Simulation summary

KNbAs2 [I-42d]
functional: PBE
crystal density: 3.33 g/cm3
E_coh per atom: 3.66 eV/atom

trigonal Al1 Ca1 F6 Li1 [P-31c]
functional: r²SCAN
crystal density: 3.00 g/cm3
energy relative to the most stable decomposition products: -19 meV atom⁻¹
E_coh per atom: 5.26 eV/atom
expt.: density 2.99 g/cm³ (trigonal, 300 K)

monoclinic S3 Se2 Te1 W3 [Cm]
functional: r2SCAN+rVV10
crystal density: 8.36 g/cm3
energy relative to the most stable decomposition products: 18 meV atom⁻¹
E_coh per atom: 5.37 eV/atom

tetragonal As1 Li1 Te2 [I41/amd]
functional: r2SCAN+rVV10
crystal density: 5.65 g/cm3
energy relative to the most stable decomposition products: 69 meV atom⁻¹
E_coh per atom: 2.80 eV/atom
Fermi-level density of states: 0.15 per eV per atom

hexagonal Au1 Rb1 S1 [P-6m2]
functional: r2SCAN+rVV10
crystal density: 6.66 g/cm3
E_coh per atom: 3.28 eV/atom
Fermi-level density of states: 0.037 per eV per atom

trigonal Pd1 Re2 [P-3m1], NM calculation
functional: r²SCAN
crystal density: 17.96 g/cm3
E_coh per atom: 6.40 eV/atom
Fermi-level density of states: 0.89 per eV per atom

orthorhombic Cu1 O2 Pd1 [Pmmm]
functional: PBE
crystal density: 6.94 g/cm3
energy relative to the most stable decomposition products: 27 meV atom⁻¹
E_coh per atom: 3.88 eV/atom
Fermi-level density of states: 0.57 per eV per atom

monoclinic Ho2 O3 [C2/m]
functional: PBE
crystal density: 9.13 g/cm3
energy relative to the most stable decomposition products: 46 meV atom⁻¹
expt.: Ho2 O3 (Mn2O3 type, Ia-3): density 8.414 g/cm³ (298 K, X-ray)

cubic Ca1 F6 Rb2 Ti1 [Fm-3m]
functional: r²SCAN
crystal density: 3.78 g/cm3
E_coh per atom: 4.78 eV/atom

monoclinic Ca1 Mn1 O6 Si2 [C2]
functional: r2SCAN+U
crystal density: 3.42 g/cm3
energy relative to the most stable decomposition products: 34 meV atom⁻¹
expt.: Ca1 Mn1 O6 Si2 (johannsenite, C2/c): density 3.52 g/cm³

Be5Ge3Si2N10 [P1]
functional: PBE
crystal density: 4.21 g/cm3
energy relative to the most stable decomposition products: 27 meV atom⁻¹
E_coh per atom: 5.40 eV/atom

monoclinic Cl4 Nb1 [C2/m]
functional: r2SCAN+D4
crystal density: 3.11 g/cm3
energy relative to the most stable decomposition products: -15 meV atom⁻¹
expt.: density 3.2 g/cm³ (monoclinic, 298 K)